Within DFT (PBEsol), MgLu2O4 in Fd-3m is found to have a mean atomic volume of 13 Å3/atom.
RuNi in Pmmn was studied in SOGGA, where its mean atomic volume equals 12 Å3/atom.
Mg2Cd3SeTe4 in R3m (+0.8% biaxial strain in the (10-10) plane) was studied in HSE06 hybrid DFT, where its mean atomic volume equals 34 Å3/atom.
Within PBEsol+D3, K2NaLiZn2Te4 in C222 is found to have a mean atomic volume of 28 Å3/atom.
Within DFT (PBEsol), Mg4ZnCdSe6 in C2/m is found to have a mean atomic volume of 20 Å3/atom.
Ti2PdSi2 in Immm was studied in DFT (PBEsol), where its mean atomic volume equals 15 Å3/atom.
Ga3N2P in P31m was studied in LAK, where its mean atomic volume equals 15 Å3/atom.
Zn2Al3GaO8 in R-3m was studied in r2SCAN+D4, where its mean atomic volume equals 10 Å3/atom.